{"formula": "Rb₃Ru₂Cl₉", "sg": "P6₃/mmc, hexagonal", "xc": "r2SCAN+rVV10 shifted to the HSE06 gap", "refractive index at 589 nm (across c)": 1.72, "refractive index at 589 nm (along c)": 1.94}
{"formula": "Ba₂Cu₂F₇", "sg": "P-1, triclinic", "xc": "r²SCAN", "energy of formation [eV/atom]": -2.93}
{"formula": "KAlTi₂O₆", "sg": "C2/c, monoclinic", "xc": "r²SCAN", "energy of formation [eV/atom]": -3.11}
{"formula": "CsCdFe2Cl8", "sg": "P-1", "xc": "r2SCAN+U+rVV10", "net moment [μB/atom]": 0.75}
{"formula": "Co₄B₃", "sg": "C2/c, monoclinic", "xc": "r²SCAN", "elastic constant (C11) [GPa]": 510, "elastic constant (C12) [GPa]": 161, "elastic constant (C13) [GPa]": 152, "elastic constant (C22) [GPa]": 464, "elastic constant (C23) [GPa]": 143, "elastic constant (C33) [GPa]": 471}
{"formula": "ScPd₁₂In₃", "sg": "P4/mmm, tetragonal", "xc": "r²SCAN", "resistivity times mean free path along worst axis [×10⁻¹⁶ Ω m²]": 19.3}
{"formula": "Pb2CdBr6", "sg": "P-3", "xc": "r2SCAN+rVV10", "quadrupole coupling size (Br) [MHz]": 56.3, "highest NQR line (Br) [MHz]": 29.9}
{"formula": "BaHfSe₂S", "sg": "P4/mmm, tetragonal", "xc": "r2SCAN+rVV10", "calculated least direct gap with spin-orbit coupling [eV]": 0.85}